DFT results

the reaction Ir(CH2CHCCH2)(Cp)* → Ir(Cp)* + CH2CHCCH2* on Ir(211) by harmonic transition-state theory on RPBE//rev-vdW-DF2 -> log10 of the forward rate coefficient in s⁻¹ at 200 °C 11.5, log10 of the forward rate coefficient in s⁻¹ at 300 °C 11.9, log10 of the forward rate coefficient in s⁻¹ at 400 °C 12.2, log10 kb (s⁻¹ per site, unit coverages) at 300 °C 7.2
gaseous NbO2⁻, singlet, anion of: niobium dioxide by PBE0-D3(BJ)//ωB97X-D3(BJ) -> relative electronic energy of the triplet (singlet = 0) 0.15 eV
dissociative electron attachment to gas-phase La(SiH3)Cl2 yielding Cl⁻ and La(SiH3)Cl by CCSD(T)//ωB97X-D3(BJ) (remark: not checked against measurements) -> reaction threshold energy from thermochemistry at 0 K 1.76 eV
amorphous InGaZnO4 (cooled at 270 K/ps), O atom (bonded to 4 In; 3.43 Å from the defect) at interstitial H (charge -1; as H on metal; nearest metals In at 1.8 Å, In at 1.9 Å, In at 2.6 Å, Zn at 3.2 Å and In at 3.6 Å) by r²SCAN (remark: such values missed their lab check; a learned potential made the glass; usually not the lowest form at this charge) -> ¹⁷O quadrupole coupling C_Q (eQV_zz/h) -1.40 MHz, EFG tensor asymmetry 0.71